Calculated properties

1. zirconium nitride (Fm-3m), isotropic in-plane tensile strain, (111) orientation, out-of-plane lattice spacing optimized: DFT (r2SCAN) separation of the zirconium–nitrogen neighbours most extended by the load when biaxially strained by 0% 2.293 Å, separation of the zirconium–nitrogen neighbours most extended by the load when biaxially strained by 0.8% 2.300 Å, separation of the zirconium–nitrogen neighbours most extended by the load when biaxially strained by 2% 2.312 Å, separation of the zirconium–nitrogen neighbours most extended by the load when biaxially strained by 4% 2.332 Å, separation of the zirconium–nitrogen neighbours most extended by the load when biaxially strained by 6% 2.354 Å, separation of the zirconium–nitrogen neighbours most extended by the load when biaxially strained by 8% 2.377 Å